With PBEsol on HSE06 geometries, we obtain for the gold-selenium pair (Au_Si–Se_Si) in c-Si (charge state +1, S = 1, approximately C_3v symmetry) (remark: the ground state is unsure) an integrated spin density summed over all Au sites of 0.31 electrons, an integrated spin density summed over all Se sites of 0.02 electrons and an integrated spin density summed over all Si sites of 1.67 electrons.